DFT results

Compound, Symmetry, Case, Method, Remark, Result
Ca6Pd5, "C2/m, #12", "Au_Pd (site 1 of 3), 1 of 15 replaced", r2SCAN meta-GGA, -, substitution energy -0.36 eV
Na2AgCl3, I4/mmm, -, PET-MAD-S 1.6 (machine-learned potential), -, formation energy -1.62 eV per atom
Hf2PdGe2, P4/mbm, "(100) surface, 9.8 Å film", r2SCAN meta-GGA, -, work function 3.60 eV
Ta3NbCr4B8, "Cm, #8", -, MACE-MPA-0 (machine-learned potential), -, volume 10.0 Å³ per atom
ordered Si0.5Ge0.5O2, "Cmmm, #65", "silicon-site vanadium, 1 of 4 replaced", r2SCAN meta-GGA, -, net spin moment of the cell 1 μB; largest spin moment on one atom 1.009 μB
Sc2NbZn, P4/mmm, "(110) surface, 4.3 Å film", N12, -, calculated band gap 0.00 eV
L21 HfAu2In, -, "Zn_In, 1 of 8 replaced", r2SCAN meta-GGA, doubtful, substitution energy -0.32 eV
VSe2H, "R3m, #160", "2D sheet, 5-layer", HSE06+D3(BJ), -, calculated band gap 1.44 eV
Mg14CuAl, "P-6m2, #187", "Al_Mg× (next to 12 Mg), 48-atom simulation cell", HSE06 hybrid DFT, -, density of states within about 0.4 eV of the Fermi level 0.303 states/eV per atom
SnBr2, P63/m, "(10-11) surface, 8.1 Å film", PET-OMAD-S (machine-learned potential), -, surface energy 0.12 J/m²
ordered In0.4Al0.6As, "Cm, #8", "(010) surface plane, 4.1 Å thin film", DFT (PBEsol), -, surface energy 0.57 J/m²
KScTi2O6, "C2/c, #15", -, r2SCAN meta-GGA, -, hole mass (harmonic mean over directions) 2.736 m_e
Cu2Sn3, -, "(0001) film, about 13 Å thick", PBEsol+SOC, -, calculated band gap 0.00 eV
YbPt2B, "P6_222, #180", -, PET-OMat-S (machine-learned potential), -, formation energy -0.99 eV per atom
TaSn2S4Se2, "P-3m1, #164", "Ga_Sn, 1 of 8 replaced", MS-B86bl, -, density of states within about 0.4 eV of the Fermi level 0.328 states/eV per atom
In5GaP5As, "P3m1, #156", "Ge_P (site 4 of 5), 1 of 20 replaced", HSE06 hybrid DFT, doubtful, net spin moment of the cell 0.000 μB; largest spin moment on one atom 0.000 μB
Nb5V3Pd, Imm2, -, DFT (PBEsol), -, density of states within about 0.4 eV of the Fermi level 1.022 states/eV per atom; energy of mixing from Nb8Pd and V8Pd in the I4/mmm structure 38.19 meV/atom
InAlSe2, Cc, "(010) surface, 4.3 Å film", DFT (PBEsol), -, ionization energy 5.09 eV
La8GeTe4S3, "R-3m, #166", "Te_i×, 32-atom supercell, elemental reference states", PET-MAD-S 1.6 (machine-learned potential), -, formation energy 1.04 eV
EuCdSn, "P6_3mc, #186", "Ga_Sn, 1 of 12 replaced", DFT (PBEsol), doubtful, density of states within about 0.4 eV of the Fermi level 2.544 states/eV per atom
TaNiGe, Pnma, "(010) surface, 3.7 Å film", DFT-LDA, -, density of states within about 0.2 eV of the Fermi level 0.979 states/eV per atom
PtCu2, -, "slab model of the (001) surface, approx. thickness 11 Å, Ni instead of the outermost Cu", r2SCAN meta-GGA, doubtful, work function 5.31 eV
TaMoSiC3, "P3m1, #156", "B_C (next to 3 Mo and 1 Ta), 1 of 12 replaced", r2SCAN meta-GGA, -, substitution energy 0.60 eV
La3CuSiSe7, "P6_3, #173", -, HSE06 hybrid DFT, doubtful: it includes the strain energy of another functional's geometry, formation energy -1.68 eV per atom
cubic Laves phase NbCo2, -, "Si_Co, 1 of 16 replaced", DFT (PBEsol), -, density of states within about 0.4 eV of the Fermi level 1.416 states/eV per atom
In4S2Se3Te, -, "Te_S× (site 1 of 2) in a sheet, 20-atom simulation cell", HISS+SOC, doubtful, electron affinity 5.30 eV
Ta2RuCoSi2, "R-3m, #166", "V_Si×, 24-atom supercell, elemental reference states", DFT (PBEsol), -, formation energy 2.01 eV
Ti3NiS6, "P-31c, #163", -, GFN1-xTB (tight binding), -, density of states within about 0.4 eV of the Fermi level 1.937 states/eV per atom
BaSrIrGa, R3m, "(11-20) surface, 8.7 Å film", r2SCAN+SOC, -, density of states within about 0.2 eV of the Fermi level 0.730 states/eV per atom
Ag7Cu3, "P4/mmm, #123", "(110) surface plane, 6.0 Å thin film", HSE06 hybrid DFT, doubtful: it includes the strain energy of another functional's geometry, surface energy 0.94 J/m²
Ti4BN2, "Cmcm, #63", "V_N×, 42-atom simulation cell", DFT (PBEsol), -, density of states within about 0.4 eV of the Fermi level 0.513 states/eV per atom
Y3Ag2Al7, "R-3m, #166", -, MACE-MPA-0 (machine-learned potential), -, bulk modulus 83 GPa